According to r2SCAN, LaAg3Ga2 in Cmmm has a states at the Fermi level per eV per atom of its element (La 5d) of 0.80, a states at the Fermi level per eV per atom of its element (La 4f) of 0.11, a states at the Fermi level per eV per atom of its element (Ag 4d) of 0.051, a states at the Fermi level per eV per atom of its element (Ga 4s) of 0.049 and a states at the Fermi level per eV per atom of its element (Ga 4p) of 0.38.

In the lab, PdF3 (phase not stated) shows a saturation moment per atom of 0.225 μB (4.2 K). At the r2SCAN level, palladium trifluoride in P321, No. 150 shows a magnetisation of 0.068 T and a spin polarisation at Fermi level of -100 %.

According to r2SCAN, LaGaGe in P3m1, No. 156 has a mean Bader basin volume (La) of 23.7 Å³, a mean Bader basin volume (Ga) of 21.3 Å³ and a mean Bader basin volume (Ge) of 26.1 Å³.

At the r²SCAN+rVV10 level, Ba₄TeSeI₂ in P2/m, No. 10 shows a nearest neighbours (Ba–Se) of 3.26 Å, a nearest neighbours (Ba–Te) of 3.38 Å and a nearest neighbours (Ba–I) of 3.50 Å.

At the r²SCAN+rVV10 level, K₂Cu₂PdBr₆ in C2/m, No. 12 shows a mean electron effective mass of 2.30 electron masses.

According to r²SCAN+rVV10 shifted to the HSE06 gap, C₂₀H₁₀CoN₁₂ in P1̄, No. 2 has a refractive index at long wavelengths of 1.75, an electronic permittivity of 3.08, a refractive index at 589 nm of 1.79, a birefringence at long wavelengths of 0.293, a birefringence at 589 nm of 0.312 and a Abbe number of 28.

At the r²SCAN + spin-orbit coupling level, C10H17NO5S in C2 shows a valence spin splitting of 0.00 meV and a conduction spin splitting of 0.00 meV.

At the r2SCAN level, Nd₆N₃S₄Br in Pnma, No. 62 shows a formation energy of -2.1 eV per atom.